Calculations on a Zn atom (bonded to 4 O; 2.72 Å from the defect) at an O vacancy holding one H (charge -1; as H on metal; the missing O was bonded to 3 In; nearest metals In at 1.4 Å, In at 2.1 Å, In at 2.3 Å, Zn at 2.9 Å and Zn at 3.3 Å) in non-crystalline In–Ga–Zn oxide with [In]:[Ga]:[Zn] = 4:2:3 with DFT-r2SCAN (remark: such values missed their lab check; a learned potential made the glass; it may ionize in a larger cell; metals trap two of the electrons, and in HSE06 such forms are almost never as stable as charge +1) yield a quadrupole coupling C_Q of ⁶⁷Zn of -18.0 MHz and a field-gradient asymmetry η of 0.55.
Calculations on a Zn atom (bonded to 4 O at 1.91 to 2.22 Å) in underdense amorphous InGaZnO4 of density 5.24 g/cm³ (defect-free, quenched sample 6) with LAK on r2SCAN geometries (remark: such values missed their lab check; a learned potential made the glass) yield a quadrupole coupling C_Q of ⁶⁷Zn of 27.1 MHz.